Calculated properties

| Formula | Space group | Method | Volume [Å³ per atom] |
|---|---|---|---|
| HfZr2TiS2O6 | C2 | HSE | 17 |